Simulation summary

- CrAlF6(10-14) surface (R-3, no. 148), 2 F termination above AlCrF2: r2SCAN+U γ_surf 1.2 J/m^2
- Ge2Sb2Se5(0001) surface (P-3m1, no. 164), Se termination above Sb: r2SCAN+rVV10 outward displacement of the outermost Se atoms relative to the slab centre 0.00 Å